Computed values

compound & space group & method & modulus of rigidity (G) [GPa] & Young's modulus [GPa] & Poisson ratio & mass density [g/cc] & incompressibility K [GPa] & universal anisotropy & measured \\
\hline
AgSnSe2 (silver tin diselenide) & R-3m, no. 166 & r²SCAN & 27.9 & 73.6 & 0.32 & 6.92 & 67.1 & 0.37 & AgSnSe2 (cubic, Fm-3m): density 6.98 g/cm³ (X-ray density) \\
MnFeRhSi & F-43m & r²SCAN & 92.1 & 237 & 0.29 & 8.23 & 184 & 0.58 & - \\
Zr2CuAs & P21/m, no. 11 & r²SCAN & 81.5 & 205 & 0.26 & 7.39 & 142 & 0.40 & - \\
La8FeNi2 & C2/m, no. 12 & r²SCAN & 10.8 & 28.4 & 0.31 & 6.10 & 25.3 & 0.86 & - \\
Cd2GeAs4 & Pnma & r²SCAN & 22.2 & 58.0 & 0.31 & 5.72 & 49.0 & 0.33 & - \\
huntite-type neodymium aluminium borate & - & r²SCAN & 86.7 & 227 & 0.31 & 4.15 & 191 & 0.67 & density 4.15 g/cm³ (huntite, from lattice constants) \\
C4H6N2O4 & P-1, no. 2 & r²SCAN+rVV10 & 9.3 & 24.2 & 0.31 & 1.77 & 17.9 & 8.3 & - \\
Fe6OF11 & P1, no. 1 & r²SCAN+U & 37.0 & 100 & 0.35 & 4.30 & 113 & 1.7 & - \\
Zr5GaSn3 & P63/mcm, no. 193 & r²SCAN & 75.3 & 186 & 0.23 & 7.59 & 115 & 0.02 & - \\
Ca3Zn3Al & C2/m, no. 12 & r²SCAN & 21.7 & 55.4 & 0.28 & 3.36 & 42.0 & 1.1 & - \\
Ba2FeScO6 & Fm-3m & r²SCAN+U & 97.9 & 241 & 0.23 & 6.09 & 150 & 0.05 & - \\
Mn2Rh5SiB2 & P4/mbm, no. 127 & r²SCAN & 108 & 281 & 0.30 & 9.17 & 233 & 0.10 & - \\
PtGe (platinum monogermanide) & P63/mmc, no. 194 & r²SCAN & 50.2 & 137 & 0.36 & 13 & 165 & 1.4 & - \\
V5Ru6Ir & Immm, no. 71 & r²SCAN & 109 & 289 & 0.33 & 10.8 & 281 & 0.29 & - \\
CsCl-type PuRu & Pm-3m & r²SCAN & 21.5 & 61.0 & 0.42 & 14.6 & 126 & 0.51 & density 14.87 g/cm³ (CsCl type, from X-ray cell) \\
La8Au2Ga & C2/m, no. 12 & r²SCAN & 16.3 & 42.6 & 0.30 & 7.60 & 35.7 & 0.77 & - \\
SrAg2GaF8 & P2/m & r²SCAN & 11.8 & 32.5 & 0.38 & 5.13 & 32.7 & 30 & - \\
Nb4MnSi & P4/mcc, no. 124 & r²SCAN & 89.8 & 231 & 0.28 & 7.65 & 179 & 0.19 & - \\
Al3Te4 & R-3m, no. 166 & r²SCAN+rVV10 & 20.0 & 50.7 & 0.27 & 5.21 & 32.7 & 1.4 & - \\
NbV3Mo & C2/m, no. 12 & r²SCAN & 38.3 & 107 & 0.39 & 7.69 & 167 & 1.6 & - \\
YRh6Si4 & P-6m2, no. 187 & r²SCAN & 98.4 & 257 & 0.31 & 8.60 & 220 & 0.19 & - \\
Ta3VSe8 & R-3m, no. 166 & r²SCAN+rVV10 & 21.7 & 54.3 & 0.25 & 7.50 & 32.8 & 5.3 & - \\
Sr5In2Bi & I4/mcm, no. 140 & r²SCAN & 15.1 & 37.6 & 0.25 & 4.70 & 24.5 & 1.3 & - \\
Nb2CuC MAX phase & - & r²SCAN & 49.2 & 136 & 0.38 & 7.77 & 188 & 1.4 & - \\
CaZn6Si2 & P4/mmm, no. 123 & r²SCAN & 27.6 & 74.4 & 0.35 & 5.55 & 81.1 & 2.2 & - \\
NaLi2BP2O8 & P-1 & r²SCAN & 38.9 & 97.8 & 0.26 & 2.69 & 64.4 & 0.97 & density 2.684 g/cm³ (triclinic, single crystal, from X-ray cell) \\
Ni4GaGe3 & Cm, no. 8 & r²SCAN & 69.7 & 182 & 0.30 & 8.21 & 152 & 0.36 & - \\
TiTa2Rh & P4mm, no. 99 & r²SCAN & 63.7 & 173 & 0.36 & 12.9 & 201 & 1.5 & - \\
KZnSb & P63/mmc, no. 194 & r²SCAN+rVV10 & 22.3 & 53.8 & 0.21 & 4.12 & 25.6 & 1.5 & - \\
Zr4BiAs2P & P-6m2, no. 187 & r²SCAN & 67.0 & 169 & 0.26 & 7.33 & 118 & 0.74 & - \\
Y4Ir7Ga6 & Im-3m, no. 229 & r²SCAN & 76.1 & 197 & 0.29 & 12 & 157 & 0.07 & - \\
Lu5Si3O & I4/mcm, no. 140 & r²SCAN & 54.8 & 134 & 0.22 & 8.85 & 79.4 & 0.41 & - \\